La$_{4}$Mg$_{3}$In (#229) | r2SCAN, harmonic | softest optical mode frequency at the Γ point (r2SCAN, negative for an unstable mode) -18 cm⁻¹ | highest optical phonon frequency at the Gamma point calculated with r2SCAN without LO/TO splitting 201 cm⁻¹ | DFT (r2SCAN) frequency of the lowest-lying period-doubling lattice mode (imaginary taken as negative) 24 cm⁻¹ | largest-magnitude imaginary frequency in the r2SCAN phonon spectrum (shown as negative, 0 if none) -18 cm⁻¹ | maximum phonon frequency (r2SCAN) 201 cm⁻¹
AgScSeS (#160) | r2SCAN+rVV10, harmonic | softest optical mode frequency at the Γ point (r2SCAN, negative for an unstable mode) 53 cm⁻¹ | highest optical phonon frequency at the Gamma point calculated with r2SCAN without LO/TO splitting 352 cm⁻¹ | DFT (r2SCAN) frequency of the lowest-lying period-doubling lattice mode (imaginary taken as negative) 16 cm⁻¹ | largest-magnitude imaginary frequency in the r2SCAN phonon spectrum (shown as negative, 0 if none) 0 cm⁻¹ | maximum phonon frequency (r2SCAN) 377 cm⁻¹ | first moment of the normalized r2SCAN phonon density of states 165 cm⁻¹
RuO3 (P6322) | r2SCAN, harmonic | softest optical mode frequency at the Γ point (r2SCAN, negative for an unstable mode) 194 cm⁻¹ | highest optical phonon frequency at the Gamma point calculated with r2SCAN without LO/TO splitting 798 cm⁻¹ | DFT (r2SCAN) frequency of the lowest-lying period-doubling lattice mode (imaginary taken as negative) 92 cm⁻¹ | maximum phonon frequency (r2SCAN) 798 cm⁻¹ | first moment of the normalized r2SCAN phonon density of states 408 cm⁻¹ | ratio of the frequencies just above and just below the lowest phonon gap in r2SCAN (1 for a gapless spectrum) 1.08
Zr$_{5}$Al$_{3}$C (#193) | r2SCAN, harmonic | softest optical mode frequency at the Γ point (r2SCAN, negative for an unstable mode) 23 cm⁻¹ | highest optical phonon frequency at the Gamma point calculated with r2SCAN without LO/TO splitting 657 cm⁻¹ | DFT (r2SCAN) frequency of the lowest-lying period-doubling lattice mode (imaginary taken as negative) -7 cm⁻¹ | maximum phonon frequency (r2SCAN) 657 cm⁻¹